Simulation summary

B3LYP-D4/C-PCM gives the first transition state for Si-O bond cleavage by F⁻ in the SiO₂ cluster model Si(OSiH₃)F₂-OSiH₃ in water (4 further explicit waters, etchant at 1 mol/L, associative path; at this point: Si-F forms) a Si–O(leaving group) distance of 1.610 angstrom, a magnitude of the imaginary wavenumber of 145 1/cm, a bond-forming Si–F distance of 2.351 angstrom and an angle between the forming bond and the leaving-group bond of 81 °.
PBE0-D3(BJ) on r2SCAN+rVV10 geometries predicts that the reaction Si-N + H2 → Si-H + H-N of one molecule with one Si-N bond in hydrogenated amorphous silicon carbonitride (SiCN:H) with 21% H (modelled as Si46N32C26H28) (at one 1.81 Å bond picked as typical, with the attacked Si bonded to 3 N and 1 C, and the leaving N to 3 Si at angles of 113° and 121° to the bond) (remark: not checked against measurements; the glass is a bond-switching model; other bonds change too; this glass's gap and easiest reactions may be those of defects) has a ΔE(free molecule + empty glass → pre-reaction complex) of 0.46 eV.
rev-vdW-DF2 gives an ordered monolayer of the phosphonic acid C18H39O3P (R-PO(OH)2 → RPO3H* + H*, R = octadecyl, H* on a surface anion) on clean hexagonal La₂O₃(0001) slab (grafting density 4.99 molecules/nm², 2 per simulation cell) (remark: not checked against measurements; protons moved, so the layer isn't quite the equation's product; includes a rearrangement of the surface) an energy of reaction per attached molecule starting from the unfunctionalised substrate and the gas (negative if downhill) of -3.58 eV and an area-normalized reaction energy with respect to the uncoated substrate and the vapor (negative values favorable) of -17.9 eV/nm².
HSE06 on r2SCAN+rVV10 geometries predicts that Y-doped m-Hf₀.₇₅Zr₀.₂₅O₂ (P21/c), 12.5 cat% Y, with 3.12% compensating O vacancies (fully relaxed, single Hf₂₁Zr₇Y₄O₆₂ SQS) (remark: not checked against measurements) has a calculated Eg (counting any defect levels) of 5.1 eV.
PBEsol ΔSCF on r2SCAN+rVV10 geometries predicts that a surface Co atom (bonded to 9 Co, and to B of the adsorbate; level with the adsorbate-free surface's top heavy atom) beside the adsorbed product of the step BH3 → BH2* + H* on adsorbate-free Co (0001) facet (1.19 nm⁻² coverage) (remark: its lab check passed, but had no case like this; the product may have lower forms; about the mean of a spin-split line) has a Co 2p3/2 BE shift from the substrate signal of -0.11 eV.
HISS + one-dimensional multiphonon theory with HSE06 coupling predicts that a Mg–Mg defect pair (Mg_{Si}–Mg_{Si}) in 4H-silicon carbide in P6₃mc, #186 (hexagonal and quasi-cubic Si sites, net spin 5 μB at charge +1 and 4 μB at charge 0, metastable configuration at charge 0) (remark: the spin is unsure; from an extrapolated curve; such values missed their lab check badly, and real capture can be far faster) has a direct non-radiative multiphonon capture cross-section for holes at 300 K, defect initially in charge state 0 of 1.2e-14 cm².
GGA-PBEsol predicts that monoclinic ZrO₂ (P21/c) alloyed with Mg and Mo at 6.25% and 6.25% of the metal sites, respectively (fully relaxed, single Zr₂₈Mg₂Mo₂O₆₄ SQS) (remark: not checked against measurements) has an energy above the polar orthorhombic phase (Pca2_1) of -43.9 meV per formula unit.
ωB97M-V/SMD//B3LYP-D4 with no outer waters predicts that the aqueous-phase ligand exchange [Sn(H₂PO₄)(H₂O)₄]⁺ + H₂PO₄⁻ → [Sn(H₂PO₄)₂(H₂O)] + 3 H₂O (ligand, in any protonation state: phosphate) (remark: this method missed its lab check; the method's mean absolute error on like measurements is 9.3 log units) has a log₁₀ K_bind (25 °C) of 10.4 and a standard Gibbs free energy of reaction at 25 °C of -59.5 kJ mol⁻¹.
HSE06 on r2SCAN geometries predicts that a Zn atom (bonded to 4 O; 2.95 Å from the defect) at an O vacancy with one H 2.4 Å away (charge -1; as H on metal; the missing O was bonded to 1 In, 1 Ga and 2 Zn; the metals nearest to the vacant site are Zn at 1.5 Å, Zn at 1.6 Å, In at 2.0 Å, Ga at 3.0 Å and Ga at 3.6 Å) in In-Ga-Zn oxide (amorphous, 1:1:2 metal atomic ratio) (remark: such values missed their lab check; a learned potential made the glass; it may ionize in a larger cell; metals trap two of the electrons, and in HSE06 such forms are almost never as stable as charge +1; includes a lasting rearrangement of the glass) has a ⁶⁷Zn NQCC (C_Q) of 22.8 MHz.
G0W0@ωB97X-D3(BJ)//ωB97X-D3(BJ) gives gaseous B(tBu)Cl2 (name: (tert-butyl)dichloroborane) an EB of occupied level 7 (numbered from the HOMO, degenerate levels grouped) of 13.7 eV, an EB of occupied level 8 (numbered from the HOMO, degenerate levels grouped) of 14.2 eV, an EB of occupied level 9 (numbered from the HOMO, degenerate levels grouped) of 14.6 eV, an EB of occupied level 10 (numbered from the HOMO, degenerate levels grouped) of 15.4 eV, an EB of occupied level 11 (numbered from the HOMO, degenerate levels grouped) of 15.9 eV and an EB of occupied level 12 (numbered from the HOMO, degenerate levels grouped) of 16.9 eV.
LC-ωPBE-D3(BJ)/SMD//B3LYP-D4 gives the aqueous H₂O₂/F⁻ oxidation of the Si-C bond in Si(OSiH₃)(OH)₂-CH₃ (a SiCOH low-k cluster model) (microsolvated by 3 additional waters, 1 M etchant with its components preassociated, oxidation via a stepwise route) (remark: this method missed its lab check) an overall free-energy barrier ΔG‡ (25 °C, largest climb from the reactants or any earlier minimum) of 177.5 kJ mol⁻¹ and a log10 of the Eyring rate constant per bond (s⁻¹) at 25 °C and 1 M preassociated etchant of -18.3.
HISS gives an N vacancy near the interface of SiO2 on Si3N4 (model 2) (1.2 Å into the amorphous Si3N4 from interface 2, at a site bonded to 3 Si) (remark: one site in one model; a metastable level in HSE06; the defect moves or rebonds away from this site; the same calculation in HSE06 missed its lab check) a (+1/0) charge transition level above the VBM of amorphous Si₃N₄ of 3.45 eV.
HSE06 on r2SCAN geometries predicts that an O atom (bonded to 1 In, 1 Ga and 1 Zn; 2.04 Å from the defect) at interstitial H (charge +1; as a hydroxyl; nearest metals In at 2.5 Å, In at 2.6 Å, In at 2.8 Å, In at 2.9 Å and Ga at 3.1 Å) in In-Ga-Zn oxide (amorphous, 2:3:1 metal atomic ratio) (remark: such values missed their lab check; a learned potential made the glass) has a nuclear quadrupole coupling constant C_Q of ¹⁷O of 3.05 MHz.
r2SCAN+rVV10//rev-vdW-DF2 gives the dissociation of adsorbed H₂ into 2 H adatoms on Ir(111) with PF₃ preadsorbed at 2.9 nm⁻² (slab cell with a surface area of 1.03 nm²) (remark: the same calculation in rev-vdW-DF2 missed its lab check on clean surfaces' barriers; a stray imaginary mode, so a lower structure may lie near; the saddle is mainly another motion than the bond's breaking) an activation barrier relative to the adsorbed reactant of 0.05 eV, an Ea,rev (from separately adsorbed products) of 1.11 eV and a transition-state energy relative to the gas-phase reactant of -0.05 eV.
r2SCAN with semicore states predicts that an O atom (bonded to 2 Ga and 1 Zn at 1.84 to 2.02 Å) in Ga-Zn-O in the amorphous phase (Ga:Zn at. ratio 2:1) (pristine structure from quench run 6) (remark: such values missed their lab check; a learned potential made the glass) has a nuclear quadrupole coupling constant C_Q of ¹⁷O of 4.99 MHz.
transition-state theory on RPBE with r2SCAN+rVV10's prefactor gives one adsorbed Nb atom on an Mo(211) substrate (remark: the same calculation in r2SCAN+rVV10 missed its lab check on barriers) a hop frequency per pathway in the second easiest direction at 25 °C of 6.8e-27 s⁻¹, a hop frequency per pathway in the second easiest direction at 100 °C of 4e-19 s⁻¹, a hop frequency per pathway in the second easiest direction at 250 °C of 2.8e-10 s⁻¹ and a hop frequency per pathway in the second easiest direction at 400 °C of 2.3e-05 s⁻¹.
HSE predicts that Ca on Al's site next to Mg on Al's site in α-Al2O3 in R-3c (in its lowest form at each charge) (remark: the supercell may bias an open shell's anisotropy; not checked against measurements) has a biaxial strain coefficient of the formation energy ((001) plane, tensile strain positive) in charge state -1, Fermi energy at the valence-band maximum of -552 meV/%, a rate of change of the formation energy with uniaxial-stress tensile strain along [100], q = -1, Fermi energy at the valence band edge, lowest value over orientations of -239 meV/% and a max ∂E_form/∂ε for [100] uniaxial stress, tension positive, maximum taken over orientations, charge state q = -1, εF = VBM of -164 meV/%.
r²SCAN gives interstitial H in amorphous In-Nb oxide (In:Nb = 5:1) (remark: a learned potential made the glass; not checked against measurements; only 4 of 12 sites gave a value; in r2SCAN it would probably ionise first at some sites) a site-to-site spread (SD) of the lowest single-jump barrier, metal-site H to OH, q = -1 of 0.39 eV.
r²SCAN gives an O atom (bonded to 2 In and 1 Ga; 3.78 Å from the defect) at interstitial H (charge +1; as a hydroxyl; nearest metals In at 2.5 Å, In at 2.5 Å, In at 2.8 Å, In at 3.0 Å and In at 3.3 Å) in In-Ga-Zn oxide (amorphous, 4:1:1 metal atomic ratio) (remark: not checked against measurements; a learned potential made the glass; without the cell's charged background, about 0.2 eV higher per unit of positive charge; with the core hole its sign may differ) an initial-state ΔBE(O 1s) vs. the O mean in the defect-free film of -0.20 eV and an O 1s binding energy shift in the initial-state approximation, relative to the same atom without the defect of 0.07 eV.
GGA-PBEsol predicts that Cu substituting for Ni at the Σ7 (321)[-111] symmetric tilt grain boundary in CsCl-type NiAl (1.09 solute atoms per nm²) (remark: not checked against measurements) has an energy of segregation from the same kind of site in bulk NiAl to the most stable site (negative if bound) of -0.29 eV.
r2SCAN with HSE06 band edges predicts that substitutional Au on the Ge site (Au_{Ge}) in α-quartz germanium oxide (remark: spin-orbit coupling matters here, and is left out; less sure for a partly filled d or f shell; an unsure finite-size correction; the host's gap may be too narrow) has a (-/3-) charge transition level above the VBM of 4.86 eV and a (-/3-) charge transition level below the CBM of 0.62 eV.
GGA-PBEsol gives the band of the rock of CH3 bonded to Si (mixed with the torsion of OH bonded to Si; the 3rd highest in wavenumber of 3 such; 3 modes per cell) at the reacting site after the step O-H* + SiMe3(NMe2) → O-SiMe3* + HNMe2 on β-Si₃N₄(0001) covered with OH (6.0 nm⁻²) and NH (6.0 nm⁻²) (1.5 nm² per periodic cell) (remark: not checked against measurements; the product may have lower forms; less sure, as it couples to atoms that were held) an IR intensity per cell with the field normal to the surface of 11 km/mol.
harmonic transition-state theory on r2SCAN+rVV10//rev-vdW-DF2 gives NH₃(a) → NH₂(a) + H(a) on Si-terminated TaSi₂(10-12) predosed to a coverage of 7.9 N atoms/nm² (slab cell with a surface area of 1.53 nm²) (remark: the same calculation in rev-vdW-DF2 missed its lab check on clean surfaces' barriers; the surface itself rearranges; the barrier may be too high, as the path starts above the reactants' lowest state; the layer rearranges into a higher form than its reference, and a lower one may exist; the search may have missed a lower arrangement of the layer; may include a further rebuilding of the surface) a 200 °C forward rate constant, log10(k/s⁻¹) of -0.6, a 300 °C forward rate constant, log10(k/s⁻¹) of 1.8, a 400 °C forward rate constant, log10(k/s⁻¹) of 3.5 and a log10 of the reverse rate constant in s⁻¹ at 300 °C, per site at unit coverages of -8.5.
GGA-PBEsol predicts that P solute occupying a host-atom site in the Σ5 (210)/[001] symmetric tilt GB of fcc Cu (GB coverage of one P atom per 0.14 nm², uniaxial strain along the GB normal at 0 K with no lateral strain, 30-site bicrystal supercell, shortest dimension 3.6 Å, 12 Å between GBs, zero strain at the solute-free bicrystal length, positive in tension) has an axial stress at an applied strain of 12% of 14.1 GPa, an axial stress at an applied strain of 15% of 12.3 GPa and an axial stress at an applied strain of 18% of 14.0 GPa.
HSE predicts that N on O's site with added H near the interface of amorphous HfO2 on amorphous In2O3 (5.5 Å into the amorphous In2O3 from interface 1) (remark: one site in one model; the passivant doesn't stay bonded at the defect) has a net spin magnetic moment in charge state +5 of 1 μB and a peak single-atom spin from Hirshfeld population analysis, on N, in the +5 charge state of 0.56 μB.
GGA-PBEsol gives the 8-formula-unit perovskite SrZrO₃ cell containing 2 Er in place of Zr and 1 vacant O site (lowest-energy ordering sampled, stress-free Pm structure) (remark: not checked against measurements) a lowest Γ-point optical phonon frequency (39-atom cell, no LO-TO splitting) of 33 1/cm and a maximum optical phonon frequency at Γ (39-atom cell, LO–TO splitting neglected) of 761 1/cm.
optB88-vdW//rev-vdW-DF2 predicts that oxygen atom on ruthenium (10-15) at a Me-amd precoverage of 2.4 per nm² (1.69 nm² cell, Me-amd: N,N'-dimethylacetamidinate) (remark: the same calculation in rev-vdW-DF2 missed its lab check on clean surfaces) has an E_form using H₂O gas and H₂ gas as references of -0.57 eV.
r2SCAN+rVV10 gives a heterobilayer with SnS₂ on top of polar CuGaP₂Se₆ (√3×√3 on 1×1 cells, rotated by 30°, the polar layer strained to fit) (remark: not checked against measurements) an ε_biax(CuGaP₂Se₆ layer) of 0.22 %, a size of the electrostatic potential jump across an isolated CuGaP₂Se₆ layer strained to this lattice of 0.359 V and an ε_biax(SnS₂ layer) of 0.00 %.
RPBE//r2SCAN+rVV10 predicts that the reaction Cl(g) → Cl(surface) on initially clean Pd(111) after adsorption of 11.4 Cl atoms per nm² (0.79 nm² slab cell) (remark: r2SCAN+rVV10 missed its lab check; a rebuilt layer, which a real surface needn't reach; its electronic state is in doubt; r2SCAN+rVV10's magnetism here may be an artefact) has a coverage-averaged reaction energy, 0 → this coverage of -2.10 eV.
transition-state theory with Eckart tunneling on PW6B95-D3(BJ)//ωB97X-D3(BJ) gives the gas-phase oxidative addition NbCp(CO)3 + H2O → NbHCp(OH)(CO)3 (remark: the same calculation in ωB97M-V missed its lab check on rates; may be far slower at low pressure) a log10 k at 100 °C (high-pressure limit, k in cm³ molecule⁻¹ s⁻¹) of -17.7, a log10 k at 200 °C (high-pressure limit, k in cm³ molecule⁻¹ s⁻¹) of -16.8, a log10 k at 300 °C (high-pressure limit, k in cm³ molecule⁻¹ s⁻¹) of -16.2 and a log10 k at 400 °C (high-pressure limit, k in cm³ molecule⁻¹ s⁻¹) of -15.7.
optB88-vdW on rev-vdW-DF2 geometries gives an ordered monolayer of the thiol C7H8S (R-SH → RS* + H*, R = benzyl, H* on a surface anion) on HfO₂(001) (monoclinic, clean surface) (grafting density 2.53 molecules/nm², 2 per simulation cell) (remark: not checked against measurements; the surface may rebuild to a lower form; includes a rearrangement of the surface) an energy of reaction per attached molecule starting from the unfunctionalised substrate and the gas (negative if downhill) of -2.16 eV.
r²SCAN predicts that an O atom (bonded to 4 In; 3.41 Å from the defect) at an O vacancy (charge +2; the missing O was bonded to 2 In and 1 Ga; nearest metals In at 2.0 Å, In at 2.1 Å, Ga at 2.4 Å, In at 2.9 Å and Ga at 3.4 Å) in In-Ga-O in the amorphous phase (In:Ga at. ratio 2:1) (remark: such values missed their lab check; a learned potential made the glass; includes a lasting rearrangement of the glass) has a nuclear quadrupole coupling constant C_Q of ¹⁷O of -3.26 MHz and a quadrupole asymmetry parameter η of 0.75.